* H_i point defect near the interface of a-La2O3 on a-SiO2, host a-SiO2, depth from interface 2: 3.5 Å, bonded neighbors: 1 O at q = +1, 1 Si at q = -1: HISS (remark: one site in one model; a metastable level in HSE06; not converged with the cell's size; its depth differs with its charge; the same calculation in HSE06 missed its lab check) 0/-1 CTL referenced to the VBM of amorphous La2O3 1.55 eV